{"compound": "D513 Cu2Al3(11-20) with 16.2 O atoms per nm², deposited at random and annealed", "system": "ensemble average over 2 supercells, each 142 Å² in surface area", "method": "r²SCAN", "mean Al-O bond length between added atoms and substrate [Å]": 1.78, "mean Cu-O bond length between added atoms and substrate [Å]": 2.06}
{"compound": "Al-terminated CsCl-type RuAl(100) with 7.7 O atoms per nm², deposited at random and annealed", "system": "mean of 2 samples, 142 Å² surface cell", "method": "r²SCAN", "mean Al-O bond length between added atoms and substrate [Å]": 1.83, "mean Ru-O bond length between added atoms and substrate [Å]": 2.37}